Relaxed structures from a DFT study of the reaction W-O + HF → W-F + H-O of one molecule with one W-O bond in amorphous WO3

They can include metastable forms, forms that only their symmetry keeps from distorting, and reference structures, such as a clean host or a free molecule. Many lattices were held, and may come from another functional. Learned potentials proposed many of the starting structures, and made any amorphous part.

A cell of the film after the gas was taken out (81 O and 27 W atoms), relaxed in r2SCAN+rVV10:
108
Lattice="13.3709 -1.4436 -0.6375 -1.4466 11.2492 -0.8458 -0.6031 -0.8131 14.2125" pbc="T T T"
O 10.427 9.131 -0.898
W 4.951 8.332 -0.719
O 6.424 4.574 -0.635
O 10.845 0.505 -0.545
O 12.175 4.439 -0.373
O -0.347 8.345 -0.393
W 1.379 8.795 -0.156
O 5.678 7.003 0.028
O 3.281 8.456 0.095
O 5.783 9.753 0.15
O 1.876 1.945 0.221
W 6.978 0.33 0.393
O 1.31 10.536 0.378
O 4.352 2.786 0.635
W 3.513 1.154 1.011
O 5.221 0.462 1.272
O 7.9 1.124 1.567
O 1.264 8.288 1.821
O 3.013 1.449 2.724
O 6.148 7.388 2.657
O 3.356 9.762 3.02
W 1.751 9.257 3.274
O 2.189 -0.48 4.303
W 6.095 7.071 4.319
O 3.139 3.35 4.373
O 4.383 5.953 4.433
O 6.842 5.357 4.544
W 2.492 1.431 4.675
O 1.657 8.287 4.785
O 7.653 7.848 4.97
O 5.025 8.545 5.07
O 0.94 1.87 5.221
W 3.597 4.68 5.463
O 2.021 5.772 5.461
O -0.451 6.854 5.848
O 7.919 3.154 5.891
O 3.498 1.218 6.049
O 5.208 4.134 6.169
W 7.128 4.59 6.293
W 1.134 7.151 6.37
O 8.477 5.878 6.476
O 5.877 6.734 6.654
O 3.222 7.68 6.942
W 8.066 7.739 6.882
W 4.88 8.335 6.907
O 9.593 8.465 7.025
O 2.796 4.196 7.126
O 0.765 8.849 7.25
O 6.806 9.04 7.158
O 4.512 10.052 7.601
O 1.163 6.074 7.943
O 11.78 4.221 8.226
O 7.132 4.524 8.209
O 8.112 0.702 8.3
O 0.466 3.45 8.473
W -0.062 9.853 8.567
W 1.814 4.455 8.693
O 7.747 7.04 8.686
O 5.088 7.846 8.907
O 0.138 -0.33 8.987
O 2.715 0.101 9.148
O 5.247 1.248 9.091
O -1.183 8.36 9.053
O 2.976 2.924 9.35
W 11.413 5.486 9.297
W 6.98 0.128 9.42
O 9.624 5.418 9.401
O 3.382 5.691 9.381
W 7.526 5.551 9.759
W 3.697 1.393 9.973
O 5.789 5.666 10.238
W 4.302 6.962 10.213
O 2.894 8.235 10.319
O 0.564 9.871 10.297
O 7.864 -0.943 10.535
O 1.387 4.836 10.626
O 7.878 3.987 10.75
O 7.179 1.501 10.785
O 11.006 7.289 10.888
O 8.67 9.014 10.942
O 4.39 -0.21 11.089
O 9.632 0.823 11.335
O 7.983 6.562 11.314
W 2.256 9.741 11.297
O 2.138 1.424 11.447
O 4.594 2.349 11.457
W 8.603 2.459 11.53
O 10.296 3.338 11.464
O -1.119 6.338 11.49
W 9.538 7.504 11.836
O 5.18 7.613 11.799
O 3.216 6.174 12.082
O -0.545 0.798 12.222
W 9.285 -0.697 12.322
O 1.13 8.416 12.344
W 1.893 4.898 12.372
W 11.214 4.624 12.51
O 3.634 9.482 12.46
W 0.859 1.644 12.693
O 0.479 3.414 12.665
O 9.823 5.701 12.845
O 3.051 3.703 13.114
O 7.67 -0.813 13.222
O 8.226 2.492 13.182
W 4.706 2.534 13.269
O 3.034 -0.256 13.386
O 0.997 5.903 13.525
O 5.741 0.999 13.561
